| formula | space group | system | theory | remark | result |
|---|---|---|---|---|---|
| YPd2Sn | P63/mmc | (10-10) surface, 11.8 Å film | HISS | - | D(E) averaged from about 0.2 eV below to about 0.2 eV above EF 0.365 states/eV per atom |
| BaZnO2 (barium zincate) | Pna21 | (100) surface, 15.8-Å-thick slab | GAM | doubtful: it includes the strain energy of another functional's geometry | specific surface energy 0.35 J/m² |
| NaLuSe2 | R-3m | (11-20) surface, 8.0-Å-thick slab | HSE06 | - | calculated minimum direct energy gap 3.071 eV |
| Li2H2Zn2C2SeO7 | Cm | small pair separation | r2SCAN+D4 | - | calculated largest Eg near the Fermi energy 2.361 eV; calculated energy separation between the highest filled and lowest empty states 2.361 eV |
| Hf6PtAl2 | P-62m | - | HSE03 | - | D(E) averaged from about 0.4 eV below to about 0.4 eV above EF 0.661 states/eV per atom |
| Ca5Ga2Al | Fmmm | In substituting for Ga, 1 in 8 | r2SCAN | - | lattice parameter along the a axis 11.41 Å; b-axis length 11.39 Å; unit-cell edge length c 14.87 Å; mean distance between the dopant and the closest atom 2.640 Å; ΔV_atom/V_atom 1.064 % |
| MgCo2AsP | Fmm2 | - | PBEsol | - | S-wave velocity of the polycrystalline material 2.780 km/s; Debye temperature from elastic constants 390.5 K |
| YZrSe3 | P21/m | (010) surface, 3.8-Å-thick slab | r2SCAN+SOC | - | specific surface energy 0.42 J/m² |